Simulation summary

Q: What does r2SCAN with HSE06 band edges give for Ta2AlC in contact with 4H-SiC (000-1) (remark: this method failed its lab check)?
A: The Schottky barrier to the conduction band is 0.16 eV and the Schottky barrier to the valence band is 2.98 eV.

Q: What does r2SCAN with HSE06 band edges give for Mo2B on In2AsP(001) (remark: this method failed its lab check)?
A: The Schottky barrier to the conduction band is 0.13 eV and the Schottky barrier to the valence band is 0.62 eV.

Q: What does r2SCAN+rVV10 with HSE06 band edges give for KNO3 (11-20) [R3m] contacted by Hf3Si2 (100) [P4/mbm] (remark: this method failed a lab check: a barrier's change between two metals on one substrate)?
A: The Schottky barrier to the conduction band is 1.47 eV and the Schottky barrier to the valence band is 3.58 eV.

Q: What does r2SCAN+rVV10 with HSE06 band edges give for Pd (111) deposited on CaMoO4 (001)?
A: The Schottky barrier to the conduction band is 1.14 eV.

Q: What does r2SCAN+rVV10 with HSE06 band edges give for Zn (0001) deposited on LiCl (001)?
A: The Schottky barrier to the conduction band is 4.09 eV.

Task: estimate the r2SCAN with HSE06 band edges result for Zr2Si on CdSe(0001) (remark: this method failed its lab check).
Answer: Schottky barrier to the conduction band -0.51 eV and Schottky barrier to the valence band 1.93 eV

Task: estimate the r2SCAN with HSE06 band edges result for YB12 in contact with AlN (0001) (remark: this method failed its lab check).
Answer: Schottky barrier to the conduction band 4.04 eV and Schottky barrier to the valence band 1.57 eV

Task: estimate the r2SCAN with HSE06 band edges result for La2Sn5 in contact with α-Ga2O3 (0001) (remark: this method failed its lab check).
Answer: Schottky barrier to the conduction band 0.88 eV and Schottky barrier to the valence band 3.75 eV

Q: What does r2SCAN+rVV10 with HSE06 band edges give for Fm-3m Co2MnSn(100) on R-3m KHoS2(10-14) (remark: this method failed a lab check: a barrier's change between two metals on one substrate; 4f levels left out)?
A: The Schottky barrier to the conduction band is 0.72 eV and the Schottky barrier to the valence band is 2.46 eV.

Q: What does r²SCAN give for H_i at the NiSi2(001)/Si(001) interface (1.69×10¹⁴ per cm²) (remark: another sort of site lies lower; an idealized interface; this method failed its lab check)?
A: The electron Schottky barrier height is 0.12 eV and the SBH for holes is 0.66 eV.

Q: What does r2SCAN with HSE06 band edges give for TaRu on AlGaAs2(001) (remark: this method failed its lab check)?
A: The Schottky barrier to the conduction band is 0.96 eV and the Schottky barrier to the valence band is 0.78 eV.

Task: estimate the r2SCAN+rVV10 with HSE06 band edges result for ZnS (110) [F-43m] contacted by Cr3Si (110) [Pm-3n] (remark: this method failed a lab check: a barrier's change between two metals on one substrate).
Answer: Schottky barrier to the conduction band 1.21 eV and Schottky barrier to the valence band 2.19 eV